crystal  system  method  remark  result
first transition state in the aqueous oxidation of the Si-C bond of Si(OH)2F-CH2SiH3 (a cluster model of SiC or SiCO) by HO2⁻  3 further explicit waters, etchant at 1 mol/L, multistep oxidation; at this point: Si-O forms  ωB97M-V/SMD//B3LYP-D4  -  Si–C(leaving group) Wiberg bond index 0.75; IAO charge on the central Si atom 1.85 e; IAO charge on the leaving C -1.13 e; Si-O Wiberg bond order (forming bond) 0.19
m-hafnium dioxide  N–vacancy defect pair (N_O–V_O), at O sites with 4 Hf neighbors (average 2.20 Å) and 3 Hf neighbors (average 2.08 Å), spin moment 1 μB in the +2 charge state and 0 μB in the +1 charge state, with the +2 charge state in a metastable structure  HISS  one charge is never the lowest (negative U); this method missed its lab check  ε(+2/+1) − E_v 1.39 eV; E_c − ε(+2/+1) 5.18 eV